otherwise bare Si(001)-(2×1), reaction AsH* → As* + H* (decomposition of an adsorbed fragment; the group's H moves to a surface Si atom that is two bonds from its site) bridging the two atoms of one dimer (Si and Si), A = 2.36 nm² per surface cell
functional: r²SCAN+rVV10
ZPE correction to the barrier: -0.08 eV

α-cristobalite SiO2(101) at a single-silanol coverage of 4.9 groups/nm², etch step (*O)SiF3 + HCl(g) → *OH + SiClF3(g) (HCl breaking the last Si-O back bond), simulation cell of 1.63 nm²
functional: r²SCAN+rVV10
ZPE correction to Ea (adsorbed state → TS): 0.03 eV
ΔE_ZPE of the transition state vs. separated reactants: 0.09 eV
vibrational zero-point correction to ΔE_ads of the unreacted molecule: 0.06 eV
ZPE correction to the reaction energy (separated reactants → separated products): 0.10 eV

H-passivated Si(001)-(2×1) with nonrebonded SB step edges, reaction H* + H* → H2(g) (recombinative desorption) at two neighbouring atoms of a step's edge (Ge-H and Ge-H), A = 4.73 nm² per surface cell
functional: r²SCAN+rVV10
ZPE correction to the barrier: -0.06 eV